Calculated properties

We ran r²SCAN+rVV10 on Zn3SiP2Se2 in P-4m2 (temperature: 300) and found that its phonon thermal conductivity along the c axis at 300 K from r2SCAN Boltzmann transport calculations is 11.22 W/(m·K).